crystal & space group & case & method & remark & result \\
\hline
CaBiO3 & R3 & Sn substituting for Bi (site 1 of 2), 1 in 6 & GGA-PBEsol & - & net spin magnetization integrated over the cell 1 Bohr magnetons; max. atomic spin moment m$_s$ 0.152 Bohr magnetons \\
CoC$_4$N$_2$H$_4$Cl$_2$ & - & P replacing C in a sheet, site fraction 1/8 & r2SCAN+rVV10 & - & net spin magnetization integrated over the cell 3 Bohr magnetons; max. atomic spin moment m$_s$ 1.073 Bohr magnetons \\
KAcCl$_4$ & P4/mmm & neutral Cl vacancy defect, supercell of 24 atoms & GGA-PBEsol & - & net spin magnetization integrated over the cell 1 Bohr magnetons; max. atomic spin moment m$_s$ 0.073 Bohr magnetons \\
tetragonal perovskite BaTiO$_3$ & - & neutral O vacancy defect (next to 2 Ti), supercell of 30 atoms & r2SCAN+rVV10 & doubtful: the moment doesn't fit the electron count, so bands are partly filled on this k-mesh & net spin magnetization integrated over the cell 1.266 Bohr magnetons; max. atomic spin moment m$_s$ 0.196 Bohr magnetons \\
ringwoodite (Mg$_2$SiO$_4$) & - & H replacing O, site fraction 1/32 & GGA-PBEsol & - & net spin magnetization integrated over the cell 1 Bohr magnetons; max. atomic spin moment m$_s$ 0.044 Bohr magnetons \\
Cr$_2$CoGaO$_6$ & R3 & Ge replacing Co, site fraction 1/4 & r2SCAN+rVV10 & doubtful: the cells may be in different spin or electronic states, so their differences needn't come from the stated change & net spin magnetization integrated over the cell 31 Bohr magnetons; max. atomic spin moment m$_s$ 2.518 Bohr magnetons \\
K$_2$Hg$_2$SO$_3$Cl$_4$ & P2$_1$/m & neutral S-on-Hg antisite (next to 2 Cl), supercell of 24 atoms & PBEsol+SOC & doubtful: the moment doesn't fit the electron count, so bands are partly filled on this k-mesh & net spin magnetization integrated over the cell 1.497 Bohr magnetons; max. atomic spin moment m$_s$ 0.605 Bohr magnetons; maximum on-site orbital magnetic moment (absolute value) 0.005 Bohr magnetons \\
Cd$_3$InAlO$_6$ & R3m & neutral Cd vacancy defect (site 3 of 3), supercell of 33 atoms & AM05 & doubtful: the moment doesn't fit the electron count, so bands are partly filled on this k-mesh & net spin magnetization integrated over the cell 1.751 Bohr magnetons; max. atomic spin moment m$_s$ 0.409 Bohr magnetons \\
Rb3GaF6 & P-1 & Cd substituting for Ga, 1 in 4 & r²SCAN & - & net spin magnetization integrated over the cell 1 Bohr magnetons; max. atomic spin moment m$_s$ 0.202 Bohr magnetons \\
ordered InP$_{0.75}$Sb$_{0.25}$ & P1 & neutral P vacancy defect (site 1 of 3), supercell of 32 atoms & r2SCAN+rVV10 & doubtful: the moment doesn't fit the electron count, so bands are partly filled on this k-mesh & net spin magnetization integrated over the cell 0.667 Bohr magnetons; max. atomic spin moment m$_s$ 0.071 Bohr magnetons \\
CsAlTe$_2$ & C2 & Sb replacing Te (4-fold site), site fraction 1/16 & r²SCAN & - & net spin magnetization integrated over the cell 1.001 Bohr magnetons; max. atomic spin moment m$_s$ 0.308 Bohr magnetons \\
Ba$_3$In$_2$O$_6$ & I4/mmm & Cs replacing Ba (22-fold site), site fraction 1/9 & r²SCAN & doubtful & net spin magnetization integrated over the cell 0.133 Bohr magnetons; max. atomic spin moment m$_s$ 0.212 Bohr magnetons \\
KMg4Sb3 & P4/mmm & Cu substituting for Mg, 1 in 16 & r2SCAN+D4 & doubtful & net spin magnetization integrated over the cell 0.250 Bohr magnetons; max. atomic spin moment m$_s$ 0.045 Bohr magnetons \\
Ag$_2$Ga$_2$SeTe$_3$ & C2 & Sb replacing Te (site 2 of 2), site fraction 1/12 & r2SCAN+D3(BJ)-ATM & - & net spin magnetization integrated over the cell 0.929 Bohr magnetons; max. atomic spin moment m$_s$ 0.217 Bohr magnetons \\
CaRuO4 & I41 & neutral O interstitial, 24-atom cell & r²SCAN & - & net spin magnetization integrated over the cell 0.000 Bohr magnetons; max. atomic spin moment m$_s$ 0.913 Bohr magnetons \\
tetragonal LaVO$_4$ & - & Ca replacing La, site fraction 1/6 & r²SCAN & - & net spin magnetization integrated over the cell 1 Bohr magnetons; max. atomic spin moment m$_s$ 0.065 Bohr magnetons \\